Simulation summary

Compound & Symmetry & System & Method & Remark & Work function [eV] \\
\hline
Ag$_{2}$ClF$_{2}$(001) slab & Fddd & film 7.1 angstroms in thickness & MS-PBEl & - & 6.20 \\
Ta-W-Ru compound Ta$_{3}$W$_{2}$Ru & P4/mmm & (110) surface, film 9.0 angstroms in thickness & DFT-r2SCAN & - & 4.71 \\
Ca₂RhGeSn(010) & C2/m & 4.4 Å thin film & DFT-PBEsol & - & 3.33 \\
ordered Ta$_{0.5}$Nb$_{0.5}$W(110) slab & P4/mmm & film 11.3 angstroms in thickness & HSEsol+SOC & - & 4.89 \\
strontium lanthanum zinc silicide (SrLaZn$_{2}$Si$_{2}$) & P$\bar{3}$m1 & (11$\bar{2}$0) surface, film 6.3 angstroms in thickness & DFT-HSE06 & - & 3.62 \\
cesium sodium titanium chloride (Cs$_{2}$NaTiCl$_{6}$) & - & (110) surface slab, ≈11 Å thick, Cl → I substitution at the outermost Cl sites & DFT-PBEsol & - & 4.14 \\
cesium molybdenum telluride (CsMo$_{3}$Te$_{3}$) & - & (10$\bar{1}$0) surface slab, ≈9 Å thick, Cs → K substitution at the outermost Cs sites & DFT-r2SCAN & doubtful & 3.26 \\
Ti3Cu & P4/mmm & (110) surface, 4.0 Å film & DFT-HSE06 & - & 4.20 \\
Sc-Ga-Sn compound Sc$_{2}$GaSn$_{3}$ & I4$_{1}$/amd & (001) surface, film 7.5 angstroms in thickness & DFT-PBEsol & - & 4.32 \\
Ta-Ru-Al compound Ta$_{2}$Ru$_{3}$Al & P4/mmm & (101) surface, film 11.8 angstroms in thickness & DFT-r2SCAN & - & 3.71 \\
Ba-Mg-Sc-Bi compound Ba$_{2}$Mg$_{2}$ScBi$_{4}$ & C2/m & (001) surface, film 21.6 angstroms in thickness & DFT (LDA) & - & 2.31 \\
NiAs-type titanium(II) sulfide(11$\bar{2}$0) slab & - & film 8.0 angstroms in thickness & DFT-HSE06 & - & 3.57 \\
Zr-In compound Zr$_{5}$In$_{3}$ & Fmmm & (110) surface, film 7.6 angstroms in thickness & r2SCAN+rVV10 & - & 4.25 \\
VO2 & - & (110) film, about 13 Å thick, with Se for the outermost O & DFT-HSE06 & - & 5.66 \\
Pt-Ag compound PtAg & Pmmn & (010) surface, film 4.7 angstroms in thickness & HSEsol+SOC & doubtful & 5.30 \\
Ca-Y-Zn compound CaYZn$_{4}$ & Immm & (100) surface, film 8.8 angstroms in thickness & DFT-r2SCAN & - & 3.69 \\
nickel silver selenide (NiAgSe$_{3}$) & C2/m & (010) surface, film 17.3 angstroms in thickness & DFT-PBEsol & - & 5.10 \\
Ta-Pd-Zn compound TaPdZn$_{2}$ & P4/mmm & (110) surface, film 8.1 angstroms in thickness & HSE12 & - & 4.42 \\
Nb-Au compound Nb$_{8}$Au & I4/mmm & (100) surface, film 9.7 angstroms in thickness & DFT-HSE06 & - & 3.79 \\
Ti$_{2}$Sn$_{3}$SSe$_{9}$ & Cm & 2D form, 1L & r2SCAN+D3(BJ) & doubtful & 6.02 \\
MgZn2-type BaMg$_{2}$(10$\bar{1}$0) slab & - & film 17.0 angstroms in thickness & DFT-PBEsol & - & 2.46 \\
calcium platinum phosphide (CaPtP) & P6$_{3}$/mmc & (11$\bar{2}$0) surface, film 6.0 angstroms in thickness & DFT-PBEsol & - & 3.97 \\
LaNiGe & P63/mmc & (11-20) surface, 6.2 Å film & DFT-HSE06 & - & 3.43 \\
Sc-Ti-Zn compound Sc$_{2}$TiZn$_{3}$ & P4/mmm & (110) surface, film 4.6 angstroms in thickness & DFT-PBEsol & - & 4.01 \\